Calculated properties

Ti$_2$N (dititanium nitride) in No. 164, strained +2.4% in shear between [11$\bar{2}$0] and [1$\bar{1}$00] by HSE03 (remark: without LO-TO splitting) => highest-frequency Γ mode without LO–TO splitting 607 1/cm
V-Rh compound V$_2$Rh in No. 227 by PBEsol (remark: without LO-TO splitting) => highest-frequency Γ mode without LO–TO splitting 489 1/cm
In3AsSb2 in P3m1, on the lattice of In3PSb2 by PBEsol (remark: without LO-TO splitting) => highest-frequency Γ mode without LO–TO splitting 211 1/cm
SnH4 in C2/c by PET-OMat-S+D3(BJ) (machine-learned potential) (remark: without LO-TO splitting) => highest-frequency Γ mode without LO–TO splitting 1868 1/cm